DFT results

Formula & Case & Theory & Remark & Energy at the top of the minimum-energy path relative to the unreacted neutral site and isolated NH$_{3}$ [eV] \\
\hline
regular Si-N bond close to the interface between nitrided SiO$_{2}$ and polar-face 4H-SiC & 0.3 Å into the amorphous SiO2 from interface 1, the Si face, (0001), of 4H-SiC against nitrided SiO2, total charge 0, reaction: Si-N + NH3 → Si-NH2 + H-N & RPBE & one path at one site in one model; more than one step, with one saddle converged; not checked against measurements & 3.86 \\